low-density amorphous InGaZnO$_4$ (5.53 g/cm³), O atom (neighbours In at 2.09 Å (which has 5 O), In at 2.21 Å (6 O), In at 2.22 Å (6 O), In at 2.45 Å (6 O)), sample 2, generated by quenching, no defect introduced, smeared by 1 eV, energy axis anchored to the peak position measured for ZnO / r2SCAN with a full core hole (remark: such values missed their lab check; a learned potential made the glass) / O K-edge onset energy (σ = 0.25 Mb) 531.09 eV / E$_{centroid}$ (O K-edge XAS, 528–548 eV) 538.15 eV / oxygen K-edge absorption peak energy (1st of 3 peaks) 532.9 eV / position of the 2nd of 3 oxygen K-edge absorption peaks 538.2 eV / energy position of peak 3 of 3 in the O K-edge absorption spectrum 545.9 eV